LiMnVO5 (#2)
functional: r2SCAN+U
calculated bandgap: 1.97 eV

Li5Ca3C6N3(CN2) (#8)
functional: r2SCAN
average volume per atom: 12.2 Å^3/atom

Er2SnSb2 (P4/nmm)
functional: r2SCAN
remark: the crystal is unstable
energy release (−ΔE) on reactive uptake of O2: 10.47 eV per molecule

perovskite LuGaO3
functional: PBE
magnetic moment per atom: 0.00 Bohr magnetons per atom

Cs2Sr(O2)2 (#122)
functional: r2SCAN
crystal density: 4.83 g/cc
energy relative to competing phases: 3 meV per atom
cohesive energy Ec: 3.65 eV/atom

CsAc2CuSe6 (#12)
functional: r2SCAN+rVV10
magnetic moment per atom: 0.00 Bohr magnetons per atom

K2NbVCl6 (P-3m1)
functional: r2SCAN+rVV10
average volume per atom: 24.6 Å^3/atom

Cs2Ag2MnTe4 (C222)
functional: r2SCAN
average volume per atom: 35.7 Å^3/atom

BaPdSn2 (#63)
functional: r2SCAN
formation enthalpy: -0.75 eV/atom

CsTaN2 (#122)
functional: PBE
formation enthalpy: -0.91 eV/atom

Ca6YIr2 (#15)
functional: PBE
formation enthalpy: -0.35 eV/atom

Li2Cu2F7 (Cc)
functional: a study of an altermagnet's splitting in HSE06 (with r2SCAN's k-mesh correction)
remark: from a coarse k-mesh
HSE06-calculated average altermagnetic (AM) splitting of opposite-spin bands: 0.227 eV